Simulation summary

At the r²SCAN level, Zr2CdIn [Cmmm] shows an equilibrium crystal shape (ECS) elongation of 1.1, an equilibrium crystal shape (ECS) flatness of 1.01, a weighted surface energy of the Wulff shape of 1.49 J m⁻², an E_f of a 5 nm nanoparticle of -0.046 eV per atom and a Wadell sphericity of the Wulff polyhedron of 0.94.
At the r²SCAN+rVV10 level, TaSeS [P3m1] shows an E_form of -1.04 eV per atom.
At the r²SCAN+rVV10 level, Bi24TaAs7S48 [P1] shows a mass density of 5.95 g/cm³, a ΔE vs. competing phases of 55 meV per atom and an E_coh of 3.35 eV per atom.
According to r²SCAN+U, Ti7O13 [P-1] has a mass density of 4.23 g/cm³ and a ΔE vs. competing phases of 3 meV per atom.